First-principles data

orthorhombic ScZnRhO4 (Imma)
functional: DFT (PBEsol)
bulk modulus B: 177 GPa

Li2AgAl (F-43m)
functional: r2SCAN+SOC
N(E) within ~0.2 eV of E_F: 0.308 states/eV per atom
average electron speed at the Fermi level: 10.51 10⁵ m/s

In2SnTe2S3 (P1)
functional: DFT (PBEsol)
bulk modulus B: 14 GPa

hexagonal Re2MoS4Se2 (P-6m2)
functional: HSE06+D3(BJ)
magnetic moment: 0.2 μB per atom

cubic Cs2KCoH6 (Fm-3m)
functional: HSE06 hybrid DFT
softest optical mode frequency at q = 0 (negative if unstable): 69.98 1/cm

tetragonal ScAlN2 (P-4m2), under 2 GPa pressure
functional: HSE06 hybrid DFT
calculated E_g^dir: 4.204 eV

cubic lithium tetraselenophosphate (P-43m)
functional: SevenNet-0 (machine-learned potential)
isotropic aggregate V_P: 2.214 km/s
polycrystalline transverse sound velocity: 1.169 km/s
Debye characteristic temperature from elastic data: 123.3 K

tetragonal NaInSnO4 (I-4)
functional: SevenNet-l3i5+D3(BJ) (machine-learned potential)
volume: 18 Å3/atom